PBEsol+DMFT gives LaIrCoP₂ (I4̄m2) a largest paramagnetic-state d-shell local moment at long times of 0.259 Bohr magnetons and a maximum instantaneous local moment of a d shell of 1.402 Bohr magnetons. PBEsol+DMFT gives oP10-chromium tetraboride a largest paramagnetic-state d-shell local moment at long times of 0.068 Bohr magnetons, a maximum instantaneous local moment of a d shell of 1.768 Bohr magnetons and a m*/m_band of 1.108. PBEsol+DMFT gives VNi₁₄Ge (P4/mmm) a largest paramagnetic-state d-shell local moment at long times of 0.355 Bohr magnetons and a maximum instantaneous local moment of a d shell of 1.901 Bohr magnetons. PBEsol+DMFT gives the TaMn₅Al₄ (1 1 0) surface (P4/mmm) (8.4 Å thick) a largest paramagnetic-state d-shell local moment at long times of 2.846 Bohr magnetons and a maximum instantaneous local moment of a d shell of 3.154 Bohr magnetons. PBEsol+DMFT gives the Nb₃CrAl₂C₂ (112̄0) surface (P3m1) (4.6 Å thick) a largest paramagnetic-state d-shell local moment at long times of 0.283 Bohr magnetons, a maximum instantaneous local moment of a d shell of 1.912 Bohr magnetons and a m*/m_band of 1.121. PBEsol+DMFT predicts that As substituting for Ge in Sc2V2GeSi (P4mm) (1 in 4) has a largest paramagnetic-state d-shell local moment at long times of 0.272 Bohr magnetons and a maximum instantaneous local moment of a d shell of 1.889 Bohr magnetons. PBEsol+DMFT gives RbK₂Mn₂F₇ (I4/mmm) (remark: not the ground state) a largest paramagnetic-state d-shell local moment at long times of 4.910 Bohr magnetons and a maximum instantaneous local moment of a d shell of 4.919 Bohr magnetons. PBEsol+DMFT predicts that Cr₁₆CoNi (C2/m) has a largest paramagnetic-state d-shell local moment at long times of 0.792 Bohr magnetons, a maximum instantaneous local moment of a d shell of 1.997 Bohr magnetons and a m*/m_band of 1.531. PBEsol+DMFT gives the WPd₁₂ (0 0 1) surface (Im3̄) (3.7 Å thick) a largest paramagnetic-state d-shell local moment at long times of 0.068 Bohr magnetons, a maximum instantaneous local moment of a d shell of 0.717 Bohr magnetons and a m*/m_band of 1.097. PBEsol+DMFT gives O_F (next to 2 Co) in Ag₂CoAlF₇ weberite (substituted fraction x = 1/28) a largest paramagnetic-state d-shell local moment at long times of 2.931 Bohr magnetons and a maximum instantaneous local moment of a d shell of 2.943 Bohr magnetons. PBEsol+DMFT gives the TiCrN (1 0 0) surface (P4/nmm) (5.9 Å thick) a largest paramagnetic-state d-shell local moment at long times of 1.640 Bohr magnetons, a maximum instantaneous local moment of a d shell of 2.584 Bohr magnetons and a m*/m_band of 2.151. PBEsol+DMFT gives IrPdNi₂Si₂ (P4mm) a largest paramagnetic-state d-shell local moment at long times of 0.049 Bohr magnetons and a maximum instantaneous local moment of a d shell of 0.958 Bohr magnetons.